Computed values

normal Si-Si bond near the SiO2/Si0.25Ge0.75(001) interface (relaxed Si0.25Ge0.75), 0.7 Å into the Si0.25Ge0.75 from interface 2, total charge 0, reaction: Si-Si + NH3 → Si-NH2 + H-Si / r2SCAN + transition-state theory with a kT/h prefactor (remark: one path at one site in one model; an end point may not be fully relaxed; not checked against measurements) / zero-point-corrected log10 of the reverse reaction rate in s⁻¹ at 125 °C -13.1 / zero-point-corrected log10 of the reverse reaction rate in s⁻¹ at 400 °C -2.2